formula; symmetry; system; theory; remark; result; experimental value
trigonal InHfTaC; P-3m1; -; HSE06; -; density of states N(E) averaged over approximately EF ± 0.2 eV 0.207 states/eV per atom; -
tetragonal MgNaAsO4; I-4; at a pressure of 5 GPa; MACE-MPA-0 (machine-learned potential); -; cell volume per atom 14.5 Å^3/atom; -
monoclinic PbCaSr2Te4; P2/m; -; GW (G0W0 from PBEsol); -; calculated bandgap energy 2.74 eV; -
tetragonal Ti3O4; I4/mmm; -; PBEsol; -; cell volume per atom 9.7 Å^3/atom; -
rhombohedral LaLiNI; R3m; -; r2SCAN; -; "lattice thermal conductivity at 300 K, averaged over x, y and z 2.765 W/m·K; lattice thermal conductivity perpendicular to the c axis at 300 K 3.670 W/m·K; c-axis phonon thermal conductivity κph at T = 300 K 0.956 W/m·K; directionally averaged lattice thermal conductivity at 300 K without isotope scattering 2.768 W/m·K"; -
trigonal Cr6O; P-31m; -; PBEsol; -; lowest zone-centre optic mode frequency (negative when imaginary) 113.3 cm⁻¹; -
hexagonal ZnO; P6_3mc; biaxial ε∥ = -0.5%, (11-20) plane; r2SCAN0; -; "calculated Eg^dir 3.477 eV; energy difference ΔE with respect to the unstrained lattice 0.369 meV atom⁻¹; average in-plane normal stress (+ tensile, − compressive) -1.014 GPa"; unstrained ZnO (wurtzite, P63mc): band gap 3.37 eV
tetragonal AlPd2ScSr; I-4m2; -; MACE-MPA-0 (machine-learned potential); without LO-TO splitting; ω_max(Γ) 253 cm⁻¹; -